{"formula": "amorphous Si3N4 surface with 4.3 NH2 nm⁻² and 4.3 NH nm⁻²", "case": "reaction RuO4 → RuO4* (in which the surface's Si-N bond parts) at a full inhibitor layer of CF3COOH (bound by CF3COOH + NH2* → C2O2F3* + NH3; 3.4 per nm²), 1.16 nm² surface unit cell, gas-phase pressure of 10 Pa", "xc": "transition-state theory on HSE06-D3(BJ)//r2SCAN+rVV10", "remark": "not checked against measurements; from a constrained structure, not a true saddle; its edge-sharing tetrahedra may be unusually reactive; one patch of a glass that a learned potential made; the slab has a lower form; with estimated vibrations", "Arrhenius E_a of the reaction from the adsorbed state at 250 °C [eV]": 3.08, "lg(k/s⁻¹) for the reaction starting from the adsorbed state, 250 °C": -17.4, "log10 of the reaction probability at 250 °C": -29.0}
{"formula": "methylated amorphous SiO2 (a model of SiOCH), with 2.8 Si-CH3 and 1.4 OH per nm²", "case": "reaction O-H* + Ta(NtBu)(NMe2)3 → O-Ta(NtBu)(NMe2)2* + HNMe2 (Ta(NtBu)(NMe2)3 = (tert-butylimido)tris(dimethylamido)tantalum) at a full inhibitor layer of (dimethylamino)trimethylsilane (bound by SiMe3(NMe2) + H* → SiC3H9* + C2H7N; 0.7 per nm²), 1.45 nm² cell, gas at 10 Pa", "xc": "transition-state theory on optB88-vdW//r2SCAN+rVV10", "remark": "not checked against measurements; one patch of a glass that a learned potential made; the slab may have a lower form; with estimated vibrations", "Arrhenius E_a of the reaction from the adsorbed state at 250 °C [eV]": 0.55, "lg(k/s⁻¹) for the reaction starting from the adsorbed state, 250 °C": 7.3, "log10 of the backward rate constant (s⁻¹) at 250 °C": 5.5, "common logarithm of k_des in s⁻¹ for the volatile product at 250 °C": 12.8, "log10 of the reaction probability at 250 °C": -1.1}